Simulation summary

## 3C-silicon carbide, magnesium replacing carbon, q = +4, Mg relaxed off-site to a vacancy–interstitial-like geometry, no electron–phonon scattering, defect density 1e20 cm⁻³
HSE06 (partly with r2SCAN force constants) + T-matrix and Boltzmann transport results
remark: the same calculation in r2SCAN missed its lab check on dopants that give free carriers; the defect's scattering is probably a little low; from a small supercell, whose images affect the defect strongly
average rate of phonon scattering by defects at 2 THz: 1.1 ns⁻¹
average rate of phonon scattering by defects at 3 THz: 13 ns⁻¹
average rate of phonon scattering by defects at 4 THz: 400 ns⁻¹
average rate of phonon scattering by defects at 6 THz: 81 ns⁻¹
average rate of phonon scattering by defects at 8 THz: 170 ns⁻¹
average rate of phonon scattering by defects at 12 THz: 180 ns⁻¹

## adsorbed CH₂C(O)O on Ir(111) with preadsorbed O at 9.7 atoms/nm², supercell area of 1.03 nm²
r2SCAN+rVV10//rev-vdW-DF2 results
remark: the same calculation in rev-vdW-DF2 missed its lab check on clean surfaces; the layer rearranges into a higher form than its reference, and a lower one may exist; the search may have missed a lower arrangement of the layer
ΔE_form with CH₄, H₂O and H₂ gases as the energy reference: 3.42 eV
shift in adsorption energy vs. the clean surface (positive if weaker): 1.12 eV

## isolated neutral Li–B diatomic system, lowest-energy state found, separate α and β spatial orbitals
scalar-relativistic r2SCAN results
difference between the numbers of majority- and minority-spin electrons at 0.25 Å: 2
difference between the numbers of majority- and minority-spin electrons at 0.3 Å: 2
difference between the numbers of majority- and minority-spin electrons at 0.35 Å: 2
difference between the numbers of majority- and minority-spin electrons at 0.4 Å: 2
difference between the numbers of majority- and minority-spin electrons at 0.45 Å: 2
difference between the numbers of majority- and minority-spin electrons at 0.5 Å: 2

## InAl7N8 (Cm), Cd on Al's site, an ordered alloy, on the 2a site with 4 N neighbours at a mean 1.91 Å
r2SCAN with HSE06 band edges + a polaron self-interaction correction results
remark: may be too deep; the host's gap may be too narrow; this method missed its lab check
(1−/0) charge transition level above the VBM: 1.13 eV
(1−/0) charge transition level below the CBM: 3.40 eV

## surface decomposition of CNH₂* to CNH* + H* on the Si termination of tetragonal-phase WSi₂(112)
harmonic transition-state theory on optB88-vdW//rev-vdW-DF2 results
remark: the same calculation in rev-vdW-DF2 missed its lab check on barriers; the surface itself rearranges
log10 of the forward rate coefficient in s⁻¹ at 200 °C: 3.6
log10 of the forward rate coefficient in s⁻¹ at 300 °C: 5.2
log10 of the forward rate coefficient in s⁻¹ at 400 °C: 6.4
log10 of the backward rate constant in site⁻¹ s⁻¹ at 300 °C and unit coverages: 2.8

## Zn/m-ZrO₂(1̄11) (single adatom, clean surface)
r2SCAN+rVV10 results
nearest-neighbour distance to O at the saddle point for the most facile hop: 3.03 angstrom
Δz from the clean surface's topmost atom, at the saddle point of the hop with the lowest activation energy: 2.02 angstrom
Bader charge at the saddle point for the most favorable hop: 0.04 e
magnitude of the adatom's Hirshfeld spin moment at the transition state of the lowest-barrier hop: 0.00 μB

## gas-phase dissociation CF3NF2⁻ (much stretched) → NF2CF2 + F⁻, parent molecule: pentafluoromethylamine
ωB97M-V//ωB97X-D3(BJ) results
remark: not checked against measurements
E_diss at 0 K: 3.74 eV

## gas-phase dissociation TaCl5(NMe3)⁻ → TaCl4(NMe3)⁻ + Cl
ωB97M-V//ωB97X-D3(BJ) results
remark: not checked against measurements
E_diss at 0 K: 4.23 eV

## bare AlN(101̄0) surface, surface Al atom (bonded to 3 N, and to Cl of the adsorbate; level with the adsorbate-free surface's top heavy atom; Al-N 1.85 to 1.91 Å, Al-adsorbate Cl 2.34 Å; one of 2 alike) beside reacted AlCl3 (split into AlCl2 (on Al and N) and Cl (on Al)), adsorbed at a surface density of 1.08 × 10¹⁴ per cm²
HSE06 ΔSCF on r2SCAN+rVV10 geometries results
remark: its lab check passed, but had no case like this; its calibration, in a metal, may not carry over; other products may be lower
Al 2p3/2 core-level binding energy (CLBE, from the surface's pre-adsorption vacuum level, aligned to one measured peak): 78.68 eV

## cubic Laves phase W₂Hf, r²SCAN geometry
PBEsol + Boltzmann transport with a constant relaxation time results
remark: the same calculation in r2SCAN missed its lab check on Hall coefficients for a constant mean free path; the mean Hall coefficient's sign depends on the scattering that is assumed
ordinary Hall coefficient R0 in the weak-field limit at 295 K (negative for electron-like carriers): 1.19 ×10⁻¹⁰ m³/C

## gas-phase reaction MnI(CO)5 → MnI(CO)4 + CO
CCSD(T)//PBE0-D3(BJ) results
enthalpy of bond dissociation at 298 K: 129.7 kJ/mol

## polar o-phase (Pca21) HfO₂ (100) film with 6 layers of metal ions and vacuum on both sides, top and bottom surfaces each with 1 adsorbed HCl per 25 Å² cell, polar direction c
one-shot HSE06 on r2SCAN+rVV10 orbitals and geometries results
remark: not checked against measurements
γ_surf (mean of both faces, relative to the crystal and free HCl at 0 K): 0.67 J/m^2
energy above the monoclinic bulk (space group P21/c), with HCl referenced to the free molecule at 0 K: 247.9 meV per cation
bulk energy difference ΔE, parent phase minus monoclinic (P21/c) phase: 71.9 meV per cation
E_ads per HCl on the clean slab (negative if exothermic): -1.358 eV

## clean (110) facet of Mo, bis(ethylcyclopentadienyl)ruthenium adsorbed on a full inhibitor layer of (dimethylamino)trimethylsilane (bound by SiMe3(NMe2) → SiC5H14N* + ½ H2; 2.0 per nm²), less one molecule per cell,, surface cell area 1.54 nm²
optB88-vdW//r2SCAN+rVV10 results
remark: not checked against measurements
energy of molecular adsorption, with negative values meaning bound: -2.69 eV

## clean (0001) facet of Co, reaction Ru(tmm)(CO)3 → Ru(tmm)(CO)2* + CO* (Ru(tmm)(CO)3 = tricarbonyl(trimethylenemethane)ruthenium) at a full inhibitor layer of aniline (bound by aniline → C6H6N* + ½ H2; 2.0 per nm²), 1.47 nm² slab cell, gas phase at 10 Pa
transition-state theory on rev-vdW-DF2//r2SCAN+rVV10 results
remark: not checked against measurements; from a constrained structure, not a true saddle; the inhibitors move aside, over an unknown barrier; the top may be a constrained point on the way into the layer; with estimated vibrations
log10[k(250 °C)/s⁻¹] for the adsorbed precursor state reacting: 6.2

## isolated neutral As–Pt diatomic system, lowest-lying state found, measured from the free-atom dissociation limit
scalar-relativistic MP2 results
remark: not checked against measurements
E_int at R = 0.5 Å: 3061.9 eV
E_int at R = 0.6 Å: 1600.2 eV
E_int at R = 0.7 Å: 895.6 eV
E_int at R = 0.8 Å: 533.2 eV
E_int at R = 0.9 Å: 328.8 eV
E_int at R = 1 Å: 205.3 eV

## isolated neutral Ge–Re diatomic system, lowest electronic state obtained, classical binary collision, repulsive part of the potential only, germanium on rhenium at rest, incident energy in the lab frame
scalar-relativistic r2SCAN results
remark: not checked against measurements
Sn(E = 139 eV): 259 eV Å²
Sn(E = 417 eV): 497 eV Å²
Sn(E = 1390 eV): 940 eV Å²
Sn(E = 4170 eV): 1590 eV Å²